Computed values

Ti5Tl (R32) was studied in r²SCAN, where its formation energy equals 0.0 eV per atom.

Within r2SCAN+U+rVV10, Cl8 Li3 Mn2 (P2/c, no. 13) is found to have a formation energy of -1.7 eV per atom.

Ag1 K1 Se1 (P4/nmm, no. 129) was studied in r²SCAN, where its formation energy equals -0.8 eV per atom.

Within r2SCAN+rVV10, Ag3VO4 (I-42m) is found to have a formation energy of -1.2 eV per atom.